We ran B3LYP-D4/C-PCM with no outer waters on [Sr(C2H4O7P2)(H2O)5]2- in aqueous media (distorted square antiprismatic, singlet, ligand bound by 1 alcohol OH and 2 phosphoryl O, protonated at coordinated alcohol O; ligand, in any protonation state: 1-hydroxyethane-1,1-diphosphonate) and found that its shortest bond length from Sr to the ligand's phosphoryl O is 2.467 Å, its longest bond length from Sr to the ligand's phosphoryl O is 2.579 Å, its bond length from Sr to the ligand's alcohol OH is 2.717 Å, its shortest Sr–Ow bond distance is 2.614 Å and its largest Sr–Ow bond distance is 2.742 Å.
We ran B3LYP-D4/C-PCM with no outer waters on [Sr(C2H6O7P2)(H2O)5] in aqueous solution (square antiprismatic, singlet, ligand bound by 1 alcohol OH and 2 phosphoryl O, protonated at coordinated alcohol O and phosphoryl O ×2; ligand, in any protonation state: 1-hydroxyethane-1,1-diphosphonate) and found that its shortest bond length from Sr to the ligand's phosphoryl O is 2.558 Å, its longest bond length from Sr to the ligand's phosphoryl O is 2.583 Å, its bond length from Sr to the ligand's alcohol OH is 2.689 Å, its shortest Sr–Ow bond distance is 2.604 Å and its largest Sr–Ow bond distance is 2.704 Å.